At the GGA-PBEsol level, VIr₂Rh (P4/mmm) (+2% isotropic strain within the (110) plane) shows a lowest ω_opt(Γ) (< 0 if imaginary) of 83.34 cm^-1. According to HSE, PdIrGeSi (P4mm) has a density of electronic states g(E) within roughly 0.2 eV on either side of the Fermi level of 0.294 states/eV per atom and an average Fermi velocity of 6.839 10⁵ m/s. At the WC level, SnHf₃CGe₃ (P3m1) (lattice fixed to that of SnPb₃CGe₃) shows a theoretical Eg of 0.00 eV. At the MACE-MPA-0 (machine-learned potential) level, Cs₃TaS₂Se₂ (Fmm2) (+1% isotropic strain within the (001) plane) (remark: without LO-TO splitting) shows an ω_max(Γ) of 404 cm^-1. At the MACE-MPA-0 (machine-learned potential) level, BaAgO2 (Cmmm) shows an atomic volume of 17.6 A^3/atom. At the r²SCAN level, Ru2PtNi (Cmmm) (+0.8% biaxial strain in the (100) plane) shows a room-temperature resistivity of 15.5 μΩ-cm. At the SevenNet-0+D3(BJ) (machine-learned potential) level, In2GaAsSb2 (P3m1) (-1.5% biaxial strain in the (0001) plane) shows a strain-induced change in total energy of 2.816 meV atom⁻¹ and an average in-plane stress (tensile positive) of -1.008 GPa. According to GGA-PBEsol, Ag2CdSnSe4 (I-42m) (+4.5% biaxial strain in the (110) plane) (remark: without LO-TO splitting) has an ω_max(Γ) of 212 cm^-1.